Calculated properties

Compound; Symmetry; System; Functional; Thermopower at n = 10¹⁹ cm⁻³ and T = 600 K with a scattering rate proportional to the density of states [μV K⁻¹]; Thermoelectric power for 10¹⁹ holes/cm³ at 600 K in the DOS scattering model [μV K⁻¹]
silver copper tantalum telluride Ag3Cu3Ta2Te8; R3m; temperature: 600, bands: hse06, doping: 19; Boltzmann transport with scattering in proportion to the density of states (r²SCAN's bands fitted to HSE06's, with spin-orbit coupling); -444; 270
Pb2GeTeSe2; P3m1; temperature: 600, bands: hse06, doping: 19; Boltzmann transport with scattering in proportion to the density of states (r²SCAN's bands fitted to HSE06's, with spin-orbit coupling); -178; 251